{"compound": "KBa2NH2", "space_group": "#166", "method": "r²SCAN", "net magnetic moment [μB per atom]": 0.00}
{"compound": "Cs2Au2Cl5", "space_group": "#2", "method": "rev-vdW-DF2", "formation energy [eV per atom]": -1.17}